DFT results

With PBEsol, with HSE06's band energies, we obtain for CuAlTeSe (Cc, #9) (carriers: electrons) a μe (best axis, full e–ph matrix elements) of 1800 cm2/V·s, an electron weighted mobility μw (mobility × DOS mass^(3/2)) of 110 cm2/V·s, an electron momentum relaxation time of 160 fs, a magnitude of the Seebeck coefficient at an electron concentration of 10¹⁸ cm⁻³ in that model of 220 μV/K, an acoustic phonon contribution to electron resistivity (to the nearest 5%) of 5 % and an n-type density-of-states effective mass from HSE06 bands of 0.16 m₀.
Calculations on TlAgI2 (I4/mcm, #140) (carriers: electrons) with PBEsol, with HSE06's band energies yield a μe (best axis, full e–ph matrix elements) of 35 cm2/V·s, a μn in the basal plane of a hexagonal, trigonal or tetragonal structure of 30 cm2/V·s, an electron mobility μn parallel to c (tetragonal, trigonal or hexagonal symmetry) of 35 cm2/V·s, an electron weighted mobility μw (mobility × DOS mass^(3/2)) of 11 cm2/V·s, an electron momentum relaxation time of 9 fs and a magnitude of the Seebeck coefficient at an electron concentration of 10¹⁸ cm⁻³ in that model of 420 μV/K.
With PBEsol, with HSE06's band energies, we obtain for HgZn3BeSe5 (P1, #1) (carriers: electrons) a μe (best axis, full e–ph matrix elements) of 610 cm2/V·s, an electron weighted mobility μw (mobility × DOS mass^(3/2)) of 34 cm2/V·s, an electron momentum relaxation time of 53 fs, a magnitude of the Seebeck coefficient at an electron concentration of 10¹⁸ cm⁻³ in that model of 230 μV/K, an acoustic phonon contribution to electron resistivity (to the nearest 5%) of 0.00 % and an n-type density-of-states effective mass from HSE06 bands of 0.15 m₀.
With PBEsol, with HSE06's band energies, we obtain for Cu2ZnSiSe4 (I-42m) (carriers: electrons) a μe (best axis, full e–ph matrix elements) of 1500 cm2/V·s, a μn in the basal plane of a hexagonal, trigonal or tetragonal structure of 1300 cm2/V·s, an electron mobility μe in the [001] direction of 1500 cm2/V·s, an electron weighted mobility μw (mobility × DOS mass^(3/2)) of 80 cm2/V·s, an electron momentum relaxation time of 130 fs and a magnitude of the Seebeck coefficient at an electron concentration of 10¹⁸ cm⁻³ in that model of 220 μV/K.